Calculated properties

With DFT (r2SCAN), we obtain for In$_2$B$_2$AsP$_3$ (Pm) a mean distance from the In site to its 4 nearest neighbours of 2.511 Å.
Calculations on Ca$_2$In$_3$GaTe$_8$ (Pm) with DFT (r2SCAN) yield a mean distance from the In site to its 4 nearest neighbours of 2.819 Å.
With DFT (r2SCAN), we obtain for Sr$_2$InBiO$_6$ (C2/m) a mean distance from the In site to its 4 nearest neighbours of 2.148 Å.